First-principles data

We ran PET-MAD-S 1.6 (machine-learned potential) on a neutral Cu-on-Y antisite in YCuSi in P-6m2 (36-atom cell, from the pure elements) and found that its defect formation enthalpy ΔHf is 4.22 eV. When the V_{La}^× defect (site 3 of 4) in lanthanum yttrium lutetium oxide La4YLuO9 in Cm, no. 8 (30-atom cell, μi = μi(pure element)) is calculated with r2SCAN, the defect formation enthalpy ΔHf is 13.21 eV. We ran r2SCAN on a neutral O vacancy in Nb6O in C2/m (28-atom cell, Nb-rich) and found that its defect formation enthalpy ΔHf is 0.37 eV. We ran SevenNet-0 (machine-learned potential) on a neutral P-on-Cu antisite in UCu2P2O10 in C2/m (30-atom cell, from the pure elements) and found that its defect formation enthalpy ΔHf is -0.67 eV. We ran r2SCAN+rVV10 on the V_{Ag}^× defect (next to 12 Ag) in CrAg7 intermetallic in Fm-3m, no. 225 (supercell size: 32 atoms, chemical potential limit: Cr-rich) (remark: doubtful: it includes the strain energy of another functional's geometry) and found that its defect formation enthalpy ΔHf is 1.20 eV. When a neutral Zr interstitial in Zr5Sb3 in P63/mcm (32-atom cell, Zr-rich) is calculated with HSE06 (remark: doubtful: it includes the strain energy of another functional's geometry), the defect formation enthalpy ΔHf is 1.39 eV. When the v_{Ti}^× defect (site 1 of 2) in titanium vanadium chromium nitride Ti4VCrN6 in C2/m, no. 12 (24-atom cell, μi = μi(pure element)) is calculated with PET-OMat-S (machine-learned potential), the defect formation enthalpy ΔHf is 2.79 eV. We ran LDA on the La_{Na}^× defect (site 2 of 2) in potassium sodium lanthanum chloride KNa2LaCl6 in R3, no. 146 (30-atom cell, μi = μi(pure element)) (remark: doubtful: it includes the strain energy of another functional's geometry) and found that its defect formation enthalpy ΔHf is 1.48 eV. We ran SevenNet-0+D3(BJ) (machine-learned potential) on the O_{i}^× defect in In4TeSe2S in Pm, no. 6 (32-atom cell, μi = μi(pure element)) and found that its defect formation enthalpy ΔHf is -1.88 eV. When the V_{Ge}^× defect (site 1 of 2) in Y8Ge5S in I-4, no. 82 (28-atom cell, μi = μi(pure element)) is calculated with r2SCAN, the defect formation enthalpy ΔHf is 3.12 eV. When the O_{i}^× defect in LuPb2SbO6 in C2/m, no. 12 (30-atom cell, μi = μi(pure element)) is calculated with HSE06 (remark: doubtful: it includes the strain energy of another functional's geometry), the defect formation enthalpy ΔHf is 3.46 eV. We ran r2SCAN on a neutral Fe-on-Ni antisite (site 5 of 5) in Fe3PtNi8 in P2/m (24-atom cell, from the pure elements) (remark: doubtful: it includes the strain energy of another functional's geometry) and found that its defect formation enthalpy ΔHf is 0.24 eV. We ran PBEsol on the V_{Zn}^× defect in BaPtZn intermetallic in P63/mmc, no. 194 (24-atom cell, μi = μi(pure element)) and found that its defect formation enthalpy ΔHf is 1.10 eV. We ran PBEsol on the Pd_{Sc}^× defect in ScPd2Ni intermetallic in P4/mmm, no. 123 (32-atom cell, μi = μi(pure element)) and found that its defect formation enthalpy ΔHf is 3.24 eV. When the Ga_{Ag}^× defect (site 1 of 3) in La2Ag4ZnGa3 intermetallic in P-4m2, no. 115 (30-atom cell, μi = μi(pure element)) is calculated with r2SCAN, the defect formation enthalpy ΔHf is -0.73 eV. When a neutral Au-on-Cs antisite in CsK3Au2Sb2 in Pm (32-atom cell, from the pure elements) is calculated with PBEsol, the defect formation enthalpy ΔHf is 1.00 eV. We ran HSE06 on the V_{P}^× defect (site 1 of 5) in In3Al3P5Sb in Cm, no. 8 (36-atom cell, μi = μi(pure element)) (remark: doubtful: it includes the strain energy of another functional's geometry) and found that its defect formation enthalpy ΔHf is 4.38 eV. We ran r2SCAN on the Zn_{Pd}^× defect in FeRhPdZn intermetallic in F-43m, no. 216 (32-atom cell, μi = μi(pure element)) and found that its defect formation enthalpy ΔHf is 0.91 eV. When the Hf_{Sn}^× defect in Hf5AgSn3 intermetallic in P63/mcm, no. 193 (36-atom cell, μi = μi(pure element)) is calculated with r2SCAN, the defect formation enthalpy ΔHf is 1.68 eV. When a neutral H interstitial in Zr3TiN4 in Cmmm (32-atom cell, from the pure elements) is calculated with PET-OMat-S (machine-learned potential), the defect formation enthalpy ΔHf is 1.38 eV. When the V_{Cu}^× defect (site 2 of 4) in AgCu8In3 intermetallic in P3m1, no. 156 (36-atom cell, μi = μi(pure element)) is calculated with PBEsol, the defect formation enthalpy ΔHf is 0.65 eV. When the V_{Ru}^× defect (site 2 of 3) in chromium ruthenium silicide CrRu5Si4 in P4/mmm, no. 123 (40-atom cell, μi = μi(pure element)) is calculated with r2SCAN (remark: not the ground state), the defect formation enthalpy ΔHf is 2.10 eV. We ran PET-OMat-S (machine-learned potential) on the Hf_{i}^× defect in hafnium nickel silicide HfNi2Si3 in C2/m, no. 12 (48-atom cell, μi = μi(pure element)) and found that its defect formation enthalpy ΔHf is 2.45 eV. We ran PBEsol on the V_{Cl}^× defect (4-fold site) in potassium magnesium trichloride in P4/mbm, no. 127 (40-atom cell, μi = μi(pure element)) and found that its defect formation enthalpy ΔHf is 4.37 eV. We ran HSE06 on a neutral Fe vacancy in C15 YbFe2 in Fd-3m (24-atom cell, Yb-rich) (remark: doubtful: it includes the strain energy of another functional's geometry) and found that its defect formation enthalpy ΔHf is 0.77 eV. We ran HSE06+D3(BJ) on a neutral H vacancy (site 3 of 4) in AgCN4H4 in P-1 (40-atom cell, from the pure elements) (remark: doubtful: it includes the strain energy of another functional's geometry) and found that its defect formation enthalpy ΔHf is 2.00 eV. When the V_{Ti}^× defect in O3-sodium titanium disulfide (28-atom cell, μi = μi(pure element)) is calculated with PET-MAD-S 1.6 (machine-learned potential), the defect formation enthalpy ΔHf is 3.03 eV. When the V_{C}^× defect in GeSi6C in Pmm2, no. 25 (32-atom cell, μi = μi(pure element)) is calculated with r2SCAN, the defect formation enthalpy ΔHf is 0.79 eV. We ran r2SCAN on the Ar_{i}^× defect in CdIn4Sb4Se in Cm, no. 8 (30-atom cell, μi = μi(pure element)) (remark: doubtful: it includes the strain energy of another functional's geometry) and found that its defect formation enthalpy ΔHf is 1.77 eV. We ran PBEsol on the Ga_{In}^× defect (site 2 of 2) in indium gallium arsenide In2GaAs3 in P21, no. 4 (24-atom cell, μi = μi(pure element)) and found that its defect formation enthalpy ΔHf is -0.19 eV. When the Ta_{Ru}^× defect (8-fold site) in Ti3TaRu4 intermetallic in P4/mmm, no. 123 (32-atom cell, μi = μi(pure element)) is calculated with r2SCAN+D3(BJ)+SOC (remark: doubtful: it includes the strain energy of another functional's geometry), the defect formation enthalpy ΔHf is 1.63 eV. When the In_{Pt}^× defect (next to 6 Ce and 3 In) in CePtIn intermetallic in P-62m, no. 189 (27-atom cell, μi = μi(pure element)) is calculated with LDA (remark: doubtful: it includes the strain energy of another functional's geometry), the defect formation enthalpy ΔHf is 1.94 eV.